First-principles data

Q: What does DFT (PBEsol) give for Ga substituting for In in Sc3InN4 (C2/m) (1 in 4)?
A: The substitution energy is -0.5 eV.

Task: estimate the MACE-MPA-0 (machine-learned potential) result for a Ge_P center (next to 2 Al and 2 In) in AlGaInP3 (Imm2, orthorhombic) (1 of 15 replaced).
Answer: substitution energy 1.3 eV

Q: What does PET-OMat-S (machine-learned potential) give for Au substituting for Mg in zinc-blende MgSe (F-43m) (1 in 27)?
A: The substitution energy is 3.0 eV.

Q: What does PBE+D3(BJ) give for a P_S center in demicheleite-(I) (BiIS) (1 of 8 replaced)?
A: The substitution energy is 2.2 eV.

Q: What does LAK give for Ta substituting for W in WMoS4 (P-6m2) (1 in 4) (remark: doubtful: it includes the strain energy of another functional's geometry)?
A: The substitution energy is -0.9 eV.

Q: What does MACE-MPA-0 (machine-learned potential) give for an Au_Mg center (site 1 of 2) in olivine-type Mg2S4Sn (1 of 8 replaced)?
A: The substitution energy is 3.7 eV.

Q: What does PBE+D3(BJ) give for a P_Se center in 1T-PtSe2 (P-3m1, trigonal) (doped at 1 in 18, biaxially strained by +1.6% in the (0001) plane)?
A: The substitution energy is 0.2 eV.

Task: estimate the rev-vdW-DF2 result for Nb substituting for Mo (site 2 of 2) in WMo3N4 (P-3m1) (1 in 12) (remark: doubtful: it includes the strain energy of another functional's geometry).
Answer: substitution energy -1.4 eV

Q: What does SevenNet-l3i5 (machine-learned potential) give for a Mn_Ti center in rock-salt NTi (Fm-3m, cubic) (1 of 16 replaced)?
A: The substitution energy is 3.3 eV.

Task: estimate the DFT (PBEsol) result for a Ga_Zn center (site 3 of 3) in Mg2O5Zn3 (Cm, monoclinic) (1 of 9 replaced).
Answer: substitution energy -0.2 eV

Q: What does DFT (PBEsol) give for a S_Br center in Br4Cs2Pd (P4/mmm, tetragonal) (1 of 16 replaced)?
A: The substitution energy is 2.1 eV.

Q: What does DFT (r2SCAN) give for a S_C center (site 1 of 2) in CW2 (P-31m, trigonal) (1 of 9 replaced)?
A: The substitution energy is 2.2 eV.

Task: estimate the SevenNet-l3i5 (machine-learned potential) result for a Co_Si center (next to 1 Ge and 3 Si) in GeSi (P-1, triclinic) (1 of 16 replaced).
Answer: substitution energy 0.9 eV

Task: estimate the r²SCAN+SOC result for an In_Au center (next to 6 Ga and 3 Zn) in AuGaZn (P31m, trigonal) (1 of 9 replaced) (remark: doubtful: it includes the strain energy of another functional's geometry).
Answer: substitution energy 1.4 eV

Q: What does DFT (PBE) give for a Mg_Li center in LiNaNb2O6 (R3, rhombohedral) (1 of 4 replaced) (remark: doubtful: it includes the strain energy of another functional's geometry)?
A: The substitution energy is -0.1 eV.

Q: What does PBE+D3(BJ) give for a Cl_O center (next to 1 Ge and 2 Si) in GeO4Si (Cmmm, orthorhombic) (1 of 16 replaced) (remark: doubtful: it includes the strain energy of another functional's geometry)?
A: The substitution energy is 5.4 eV.

Q: What does DFT (PBE) give for a Ti_Al center in AlInN3Y (P3m1, trigonal) (1 of 9 replaced)?
A: The substitution energy is -0.6 eV.

Task: estimate the PET-OMat-S (machine-learned potential) result for Ga substituting for Sn in Sn3SiC4 (P-43m) (1 in 12).
Answer: substitution energy -0.2 eV

Q: What does DFT (PBEsol) give for a Zr_La center (site 2 of 2) in cubic La2O3 (Ia-3, cubic) (1 of 16 replaced) (remark: doubtful: it includes the strain energy of another functional's geometry)?
A: The substitution energy is 1.2 eV.

Q: What does PET-MAD-S 1.6 (machine-learned potential) give for an Al_Ge center (site 2 of 2) in 4H-Ge (1 of 32 replaced)?
A: The substitution energy is -0.1 eV.

Q: What does PET-OMAD-S (machine-learned potential) give for a Br_Se center (site 2 of 3) in PtSeTe (Cm, monoclinic) (1 of 9 replaced)?
A: The substitution energy is 0.5 eV.

Q: What does DFT (PBE) give for a Pb_Al center in AlCuN4Si2 (I-4, tetragonal) (1 of 4 replaced)?
A: The substitution energy is 6.3 eV.

Q: What does DFT (r2SCAN) give for an O_N center (next to 4 Sc and 2 Y) in N5Sc3Y2 (Immm, orthorhombic) (1 of 15 replaced)?
A: The substitution energy is -3.2 eV.

Q: What does DFT (PBE) give for a Hg_Al center (site 2 of 2) in Al2NbRu4Ti (P4/mmm, tetragonal) (1 of 8 replaced) (remark: doubtful: it includes the strain energy of another functional's geometry)?
A: The substitution energy is 3.4 eV.

Q: What does DFT (PBEsol) give for a Fe_Ni center in CoNi3Si8 (Pm-3m, cubic) (1 of 12 replaced) (remark: doubtful)?
A: The substitution energy is -1.0 eV.

Q: What does rev-vdW-DF2 give for a Sn_Zr center in CHf2N3Zr2 (R-3m, rhombohedral) (1 of 8 replaced) (remark: doubtful: it includes the strain energy of another functional's geometry)?
A: The substitution energy is 6.8 eV.

Task: estimate the DFT (PBEsol) result for a Sb_S center in Cd3SSe2 (P-3m1, trigonal) (1 of 4 replaced).
Answer: substitution energy 1.9 eV

Task: estimate the MACE-MPA-0 (machine-learned potential) result for a Zr_Hf center in HfO6Pb2Ti (Amm2, orthorhombic) (1 of 4 replaced).
Answer: substitution energy 0.8 eV

Task: estimate the DFT (r2SCAN) result for an Al_Si center in sinoite (N2OSi2) (1 of 12 replaced).
Answer: substitution energy 1.8 eV

Task: estimate the MACE-MPA-0 (machine-learned potential) result for a Zn_Sc center in GaO3Sc (R-3, rhombohedral) (1 of 8 replaced).
Answer: substitution energy 6.0 eV

Q: What does revPBE give for a Pb_Al center in AlB2 (P6/mmm, hexagonal) (1 of 18 replaced) (remark: doubtful: it includes the strain energy of another functional's geometry)?
A: The substitution energy is 5.2 eV.

Q: What does PET-OMAD-S (machine-learned potential) give for a W_Nb center (6-fold site) in B2Nb3 (P4/mbm, tetragonal) (1 of 18 replaced)?
A: The substitution energy is 0.5 eV.